Computed values

MnWO4 [I-4m2] by DFT-r2SCAN → Weiss temperature -82 K; vs experiment: MnWO4 (P2/c): Curie-Weiss temperature = -72.59 K (high-temperature Curie-Weiss fit with temperature-independent term, DC susceptibility)
LaSeS [P4/nmm] by DFT-r2SCAN → daylight transmittance of a 10 nm film 75 %
Li4TaNb3O12 [R3], Nb on Ta's site, in the growth that favours it most by r2SCAN with HSE06 band edges (remark: further charges may be stable) → E_f(q = +4, EF = E_VBM) -3.76 eV, E_f(q = +3, EF = E_VBM) -3.00 eV, E_f(q = +2, EF = E_VBM) -1.92 eV, E_f(q = 0, EF = E_VBM) -0.03 eV
Ni2Rh2IrPt2 [C2/m] by r2SCAN + spin-orbit coupling → MAE/V 7.43 MJ/m³, magnetic anisotropy energy (MAE) 0.88 meV per magnetic atom, anisotropy field Ba 36 T, magnetic hardness parameter 5.90, BH_max limit 53 kJ/m³
Ba3In2O6 [I4/mmm], substitutional La impurity at the Ba site (La_Ba), at (0, 0, 0) on Wyckoff site 2a, growth optimized to form this defect by r2SCAN with HSE06 band edges (remark: further charges may be stable; Its formation energy is below zero at every Fermi level, so either the crystal takes up this defect in bulk, or a competing phase that would limit it isn't listed) → defect formation enthalpy with the Fermi energy at midgap -1.25 eV
SrBi2O6 [P-31m], substitutional Sn impurity at the Bi site (Sn_Bi), in equilibrium with the host's decomposition products by r2SCAN with HSE06 band edges → E_f(q = +2, EF = E_VBM) 0.56 eV
Ga2SbAs [I-42d], missing As atom (v_As) by DFT-HSE06 → (1-/1+) defect level above the top of the valence band 0.41 eV, (1-/1+) defect level below the bottom of the conduction band 0.66 eV
SrAuSn [P-6m2] by DFT-r2SCAN → principal component of the electric field gradient at the gold site 45.7 ×10²¹ V/m², asymmetry parameter of the electric field gradient at Au 0.00
NiHf2S4 [Cm] by HSE06 + spin-orbit coupling → Seebeck coefficient along the most conductive principal axis at 600 K without doping -103 uV/K, Seebeck coefficient along the most conductive principal axis at 900 K without doping -150 uV/K, intrinsic Seebeck coefficient along the second most conductive axis at 600 K 102 uV/K, intrinsic Seebeck coefficient along the second most conductive axis at 900 K -115 uV/K, thermopower S at 600 K (undoped, direction of third-highest electrical conductivity) -180 uV/K, thermopower S at 900 K (undoped, direction of third-highest electrical conductivity) 121 uV/K
strontium hexaaluminate (SrAl12O19), valence-band holes by r2SCAN + spin-orbit coupling → maximum power factor divided by relaxation time at 300 K 4.4 ×10¹⁰ W/(m K² s), maximum power factor divided by relaxation time at 600 K 5.9 ×10¹⁰ W/(m K² s), maximum power factor divided by relaxation time at 900 K 6.5 ×10¹⁰ W/(m K² s)
BaCu2SnSeS3 [P1] by r2SCAN+rVV10 → single-axis rms displacement u_rms (Ba, 298 K) 0.114 angstrom, single-axis rms displacement u_rms (Cu, 298 K) 0.148 angstrom, single-axis rms displacement u_rms (Sn, 298 K) 0.108 angstrom, single-axis rms displacement u_rms (Se, 298 K) 0.118 angstrom, single-axis rms displacement u_rms (S, 298 K) 0.116 angstrom
SrCu2GeSe4 [Ama2], Cu antisite on the Sr site (Cu_Sr), at the chemical potential limit most favorable to the defect by r2SCAN with HSE06 band edges → defect formation enthalpy with the Fermi energy at midgap 0.87 eV
MgHg2Cd2Se5 [I-4m2] by r2SCAN+rVV10 → principal component of the electric field gradient at the mercury site -1.65 ×10²¹ V/m², asymmetry parameter of the electric field gradient at Hg 0.06
SnNS [P21/c] by r2SCAN+rVV10 shifted to the HSE06 gap → direct absorption coefficient at 589 nm 6.4 per μm
BiCrIrO6 [P42nm] by r2SCAN+U → asymmetry parameter of the electric field gradient at Bi 0.13
Al0.9Hf0.1O1.55 gate dielectric on GaAs by DFT-r2SCAN (remark: a learned potential made the glass; this method failed its lab check) → density ρ of the insulating film 3.883 g cm⁻³, optical permittivity of the dielectric 2.891